Computed values

We ran GGA-PBEsol on tetragonal Ti2MnPt2CoAl2 (space group P-4m2) and found that its E_f is -0.75 eV/atom.
When L10 platinum manganese is calculated with rSCAN (remark: doubtful: it includes the strain energy of another functional's geometry), the E_f is -0.74 eV/atom.
We ran HSE on hexagonal GeSSe (space group P63mc) (remark: doubtful: it includes the strain energy of another functional's geometry) and found that its E_f is -0.15 eV/atom.
We ran r²SCAN on monoclinic gallium antimonate (space group C2/m) and found that its E_f is -1.72 eV/atom.
When tetragonal GaBSi4P2 (space group I-4) is calculated with r²SCAN, the E_f is -0.08 eV/atom.
When rhombohedral TiNb2Pt4Al (space group R-3m) is calculated with optB88-vdW (remark: doubtful: it includes the strain energy of another functional's geometry), the E_f is -0.66 eV/atom.
We ran SCAN on orthorhombic ordered PbSe0.5Te0.5 (space group Pmn21) (remark: doubtful: it includes the strain energy of another functional's geometry) and found that its E_f is -0.49 eV/atom.
When tetragonal Rb2ZrClBr5 (space group I4mm) is calculated with GGA-PBEsol, the E_f is -1.82 eV/atom.
We ran r²SCAN on rhombohedral ordered Ga0.625Al0.375P (space group R3m) and found that its E_f is -0.60 eV/atom.
We ran GGA-PBEsol on Ga6P2AsSb3 (space group P3m1) and found that its E_f is -0.18 eV/atom.
We ran HSE on monoclinic In8Bi2AsP3 (space group Pm) (remark: doubtful: it includes the strain energy of another functional's geometry) and found that its E_f is -0.04 eV/atom.
When LaY3Si4 (space group Cm) (Cm order with 39% unlike pairs) is calculated with PET-OMAD-S (machine-learned potential), the E_f is -0.85 eV/atom.